Calculated properties

Bi2Sr4N (space group I4/mmm) / r2SCAN+rVV10 (remark: metallic, and in good metals electrons carry most of the heat) / B/G: 1.94 / compressional wave velocity: 3.43 km/s / S-wave velocity V_S: 1.89 km/s / Debye sound velocity v_D: 2.11 km/s / Debye temperature: 198 K / minimum phonon thermal conductivity: 0.40 W/m-K
AlMnGd3S7 (space group P6_3) / DFT (r2SCAN) / B/G: 1.72 / compressional wave velocity: 4.69 km/s / S-wave velocity V_S: 2.68 km/s / Debye sound velocity v_D: 2.98 km/s / Debye temperature: 321 K / minimum phonon thermal conductivity: 0.73 W/m-K
SZO (space group P4/mbm) / DFT (r2SCAN) / B/G: 1.61 / compressional wave velocity: 7.30 km/s / S-wave velocity V_S: 4.26 km/s / Debye sound velocity v_D: 4.72 km/s / Debye temperature: 584 K / minimum phonon thermal conductivity: 1.5 W/m-K
NbSi (space group Pnma) / DFT (r2SCAN) (remark: metallic, and in good metals electrons carry most of the heat) / B/G: 1.92 / compressional wave velocity: 7.15 km/s / S-wave velocity V_S: 3.96 km/s / Debye sound velocity v_D: 4.41 km/s / Debye temperature: 529 K / minimum phonon thermal conductivity: 1.4 W/m-K
Ag5SbO4 (space group C2/m) / DFT (r2SCAN) (remark: metallic, and in good metals electrons carry most of the heat) / B/G: 5.45 / compressional wave velocity: 3.90 km/s / S-wave velocity V_S: 1.50 km/s / Debye sound velocity v_D: 1.70 km/s / Debye temperature: 209 K / minimum phonon thermal conductivity: 0.65 W/m-K
MnCN2 (space group R-3m) / DFT (r2SCAN) / B/G: 3.20 / compressional wave velocity: 6.50 km/s / S-wave velocity V_S: 3.05 km/s / Debye sound velocity v_D: 3.44 km/s / Debye temperature: 455 K / minimum phonon thermal conductivity: 1.4 W/m-K
Ni2La2Ge (space group C2/c) / DFT (r2SCAN) (remark: metallic, and in good metals electrons carry most of the heat) / B/G: 2.91 / compressional wave velocity: 3.97 km/s / S-wave velocity V_S: 1.93 km/s / Debye sound velocity v_D: 2.17 km/s / Debye temperature: 237 K / minimum phonon thermal conductivity: 0.59 W/m-K
AlPd3Mg3 (space group R-3m) / DFT (r2SCAN) (remark: metallic, and in good metals electrons carry most of the heat) / B/G: 3.16 / compressional wave velocity: 4.88 km/s / S-wave velocity V_S: 2.30 km/s / Debye sound velocity v_D: 2.59 km/s / Debye temperature: 299 K / minimum phonon thermal conductivity: 0.79 W/m-K
CaRhIn6 (space group P4/mmm) / DFT (r2SCAN) (remark: metallic, and in good metals electrons carry most of the heat) / B/G: 2.69 / compressional wave velocity: 3.60 km/s / S-wave velocity V_S: 1.80 km/s / Debye sound velocity v_D: 2.01 km/s / Debye temperature: 205 K / minimum phonon thermal conductivity: 0.47 W/m-K
SnMnSr2Se5 (space group Cmc2_1) / r2SCAN+rVV10 / B/G: 2.11 / compressional wave velocity: 3.51 km/s / S-wave velocity V_S: 1.89 km/s / Debye sound velocity v_D: 2.11 km/s / Debye temperature: 211 K / minimum phonon thermal conductivity: 0.46 W/m-K
CoYLa (space group Cm) / DFT (r2SCAN) (remark: metallic, and in good metals electrons carry most of the heat) / B/G: 2.00 / compressional wave velocity: 3.27 km/s / S-wave velocity V_S: 1.79 km/s / Debye sound velocity v_D: 2.00 km/s / Debye temperature: 199 K / minimum phonon thermal conductivity: 0.43 W/m-K
GaIr4Ca2Ge3 (space group P-4m2) / DFT (r2SCAN) (remark: metallic, and in good metals electrons carry most of the heat) / B/G: 3.19 / compressional wave velocity: 4.46 km/s / S-wave velocity V_S: 2.10 km/s / Debye sound velocity v_D: 2.36 km/s / Debye temperature: 268 K / minimum phonon thermal conductivity: 0.70 W/m-K